RbTl3Cr2Cl9 (space group P-3m1); r2SCAN+U+rVV10; mean electron effective mass 1.20 m_e
In4Ni8Ca3 (space group No. 186); r2SCAN; plasma frequency 2.29 eV; rms Fermi velocity 2.29 ×10⁵ m/s; resistivity times mean free path 24.1 ×10⁻¹⁶ Ω m²; lowest plasma frequency 1.77 eV; highest plasma frequency 3.07 eV; resistivity times mean free path along best axis 14.5 ×10⁻¹⁶ Ω m²
ZnEuAsF (space group No. 129); r2SCAN; elastic constant (C11) 131 GPa; elastic constant (C12) 30.2 GPa; elastic constant (C13) 40.8 GPa; elastic constant (C33) 81.3 GPa; elastic constant (C44) 37.1 GPa; elastic constant (C66) 26.9 GPa
Sc6C2NS3 (space group No. 12); r2SCAN (remark: metallic, and in good metals electrons carry most of the heat); bulk over shear modulus 1.36; longitudinal sound speed 8.54 km/s; transverse sound speed 5.21 km/s; mean sound speed 5.75 km/s; Debye temperature 696 K; minimum lattice thermal conductivity 1.7 W/(m K)
TaCu2LaRa2O8 (space group No. 123); r2SCAN; nearest neighbours (Ta–O) 1.97 Å; nearest neighbours (Cu–O) 2.00 Å; nearest neighbours (La–O) 2.53 Å; nearest neighbours (Ra–O) 2.86 Å
GdHS (space group No. 194); r2SCAN; theoretical least direct gap 2.32 eV
Al7Te10 (space group No. 155); r2SCAN+rVV10; bulk modulus 24 GPa
barium hafnium sulfide (space group No. 62); HSE06; theoretical least direct gap 2.06 eV; theoretical band gap with spin-orbit coupling 1.96 eV; theoretical least direct gap with spin-orbit coupling 1.96 eV
SnBF4 (space group P21/c); r2SCAN; nearest neighbours (B–F) 1.38 Å; nearest neighbours (Sn–F) 2.37 Å
C16H10CuN12 (space group P-1); r2SCAN+rVV10; field gradient Vzz (Cu) -15.2 ×10²¹ V/m²; field gradient's asymmetry (Cu) 0.21; quadrupole coupling size (Cu) 81.1 MHz; highest NQR line (Cu) 40.8 MHz
Al16Co3La4 (space group No. 123); r2SCAN; field gradient Vzz (La) -3.20 ×10²¹ V/m²; field gradient's asymmetry (La) 0.44; quadrupole coupling size (La) 15.9 MHz; highest NQR line (La) 3.35 MHz
CuLiNaBr3 (space group No. 11); r2SCAN; hole mass (along b) 1.2 m_e
AuPtPdB (space group No. 160); r2SCAN; elastic constant (C11) 201 GPa; elastic constant (C12) 129 GPa; elastic constant (C13) 162 GPa; elastic constant (C33) 238 GPa; elastic constant (C44) 58.1 GPa; elastic constant (C14) 0.4 GPa
Zn2AuCu2Ti2 (space group No. 166); r2SCAN; states at the Fermi level 0.33 per eV per atom
Fe5SrBa4O15 (space group No. 123); r2SCAN+U; states at the Fermi level per eV per atom of its element (Ba 5d) 0.004; states at the Fermi level per eV per atom of its element (Sr 4d) 0.004; states at the Fermi level per eV per atom of its element (Fe 3d) 0.098; states at the Fermi level per eV per atom of its element (O 2p) 0.22
Mn4GaSe8 (space group F-43m); r2SCAN; formation energy -0.7 eV/atom
Ga2CuMg3 (space group No. 72); r2SCAN; interband ε2 (3 eV) 11; interband ε2 (5 eV) 3.1
ReTlLi2Br8 (space group No. 2); r2SCAN+rVV10; electron mass (at 4° from c) 1.1 m_e; electron mass (at 15° from the normal to the bc plane) 6.5 m_e; electron mass (at 25° from b) 19 m_e
Zr5GeBi3 (space group No. 193); r2SCAN; quadrupole coupling size (Bi) 164 MHz; highest NQR line (Bi) 25.5 MHz
MgRh2Al (space group Fm-3m); r2SCAN; interband ε2 (3 eV) 11; interband ε2 (5 eV) 4.3
titanium tetrafluoride (space group No. 14); r2SCAN+rVV10; shear modulus 21.8 GPa; Young's modulus 52.0 GPa; Poisson ratio 0.19; density 3.35 g/cm³; hydrostatic bulk modulus 24.5 GPa; universal anisotropy index 1.1; vs measured: TiF4 (Pnma): density 2.798 g/cm³ (293.7 K)
C12H19NNiSi (space group P-1); r2SCAN+rVV10; elastic constant (C11) 15.5 GPa; elastic constant (C12) 9.3 GPa; elastic constant (C13) 7.4 GPa; elastic constant (C22) 19.6 GPa; elastic constant (C23) 6.5 GPa; elastic constant (C33) 18.3 GPa
SnNi2Mg2 (space group No. 71); r2SCAN; width of hyperbolic range 0.00 eV; mean interband ε2 from 800 to 2500 nm 24
Li2PbBiCl8 (space group P2/m); r2SCAN+rVV10; volume 25 Å³/atom
ZnAu2Mg3Y3 (space group No. 189); r2SCAN; formation energy -0.6 eV/atom
PtRhNi2W (space group No. 11); r2SCAN; resistivity times mean free path along worst axis 29.3 ×10⁻¹⁶ Ω m²
KLi3FeC6O12 (space group No. 15); r2SCAN+U; bulk over shear modulus 4.36; longitudinal sound speed 4.71 km/s; transverse sound speed 1.97 km/s; mean sound speed 2.23 km/s; Debye temperature 288 K; minimum lattice thermal conductivity 0.91 W/(m K)
Y3MgAgAu2In2 (space group Amm2); r2SCAN; shear modulus 38.6 GPa; Young's modulus 100 GPa; Poisson ratio 0.30; density 8.27 g/cm³; hydrostatic bulk modulus 82.5 GPa; universal anisotropy index 0.93
Li2Fe3PtO8 (space group R-3m); r2SCAN+U; net magnetic moment 1.0 μB/atom
CuGdRbS3 (space group No. 63); r2SCAN+rVV10; mean Bader basin volume (Rb) 26.9 Å³; mean Bader basin volume (Gd) 16.2 Å³; mean Bader basin volume (Cu) 13.1 Å³; mean Bader basin volume (S) 30.7 Å³
monoclinic praseodymium aluminum borate; HSE06 (remark: 4f levels left out); theoretical least direct gap 6.83 eV
Rh2MgSb (space group No. 139); r2SCAN; wavelength (dip in reflectance) 510 nm; reflectance (dip in reflectance) 43 %